First-principles data

[r²SCAN] Ac3Mg2TaO9 [P-3m1]: volume = 13.1 Å³ per atom
[r²SCAN] intermetallic Sc5MgIn4 [Pmmm, #47]: elastic shear modulus = 39.6 GPa, tensile modulus = 99.4 GPa, Poisson's ratio = 0.25, ρ_calc = 5.24 g/cm3, bulk modulus = 67.5 GPa, elastic anisotropy index Aᵁ = 0.96